Computed values

Co2V2O7 in C2/c; DFT (r2SCAN); mean distance from the Co site to its 5 nearest neighbours: 1.997 Å